First-principles data

Crystal, Symmetry, System, Method, Remark, Result
Sc2RuN, I4mm, -, r²SCAN, the magnetic order is undecided, total magnetic moment per atom 0.0 μ_B/atom
ordered CaHf0.25Ti0.75SiO5, P-1, -, PBE0, -, static dielectric constant 28
VBa2SbO6, Fm-3m, "temperature: 300, grain: 50", "Boltzmann equation in PET-OMat, on a structure that the potential relaxed and DFT didn't", -, "average lattice thermal conductivity at 300 K for a grain size of 50 nm (BTE, machine-learning potential) 3.57 W m-1 K-1"
Ac2Ge2O7, P21/c, temperature: 300, Boltzmann equation in r²SCAN, -, lattice thermal conductivity (κxx + κyy + κzz)/3 at 300 K in r2SCAN 1.06 W m-1 K-1; lowest principal lattice thermal conductivity at 300 K from the phonon Boltzmann equation with r2SCAN force constants 0.95 W m-1 K-1; r2SCAN Boltzmann-transport lattice thermal conductivity anisotropy (highest/lowest direction) at 300 K 1.27; r2SCAN Boltzmann-equation mean phonon linewidth relative to frequency at 300 K 3.63 %; coherence fraction κC/(κP + κC) at 300 K from r2SCAN BTE calculations 33.26 %